Calculated properties

ordered Sr0.5Ca2.5P2 (space group C2/m, No. 12) by r2SCAN+rVV10 => mean Bader charge (Sr) 1.40 e, mean Bader charge (Ca) 1.40 e, mean Bader charge (P) -2.10 e
Y2Cu2Se (space group R-3m, No. 166) by r²SCAN => volume 21.1 Å³ per atom